Simulation summary

Within scalar-relativistic PBE0, an isolated pair of neutral Sr and Cd atoms (lowest electronic state found, spin-unrestricted) (remark: unlike r2SCAN's) is found to have a net number of unpaired spins (2.6 Å apart) of 0.00.
Within scalar-relativistic ωB97M-V, the As–Pb pair (neutral atoms, isolated) (lowest electronic state found, spin-unrestricted) (remark: unlike r2SCAN's) is found to have a net number of unpaired spins (0.4 Å apart) of 3, a net number of unpaired spins (0.5 Å apart) of 1 and a net number of unpaired spins (0.6 Å apart) of 1.